First-principles data

[SevenNet-l3i5+D3(BJ) (machine-learned potential)] monoclinic Hf3ZrN4Cl4 [Cm, No. 8], sheet, 2 layers: energy of cleavage = 0.3 J/m2
[r2SCAN+D3(BJ)] monoclinic In4Se3S [C2/m, No. 12], sheet, 1 layer (remark: doubtful): ionisation energy = 6.4 eV
[r²SCAN] HfSiC2 [R3m]: volume = 13 A^3/atom
[LDA] W2SeTe3 [C2/m], sheet, 2 layers: ionisation energy = 5.1 eV